DFT results

According to DFT-r2SCAN, a $\mathrm{Sb_{Zr}}$ center in monoclinic zirconium(IV) oxide (defect charge of +1) has a Sb displacement from the ideal lattice site of 0.16 Å.